At the DFT (PBEsol) level, indium aluminum arsenide (InAl2As3) [Imm2] shows a calculated energy gap of 1.03 eV.
At the DFT (PBE) level, lead hafnate (PbHfO3) [Pbam] shows a maximum first-shell bond length around hafnium of 2.174 Å.
At the GLLB-SC level, Li3Te4TaO12 [P1] (-2.25% biaxial strain in the (001) plane) shows a hole effective mass (harmonic mean over directions) of 2.368 m_e.
According to r2SCAN meta-GGA, AgCuIn [I4mm] (+0.5% uniaxial strain along [001]) has a calculated energy gap of 0.00 eV.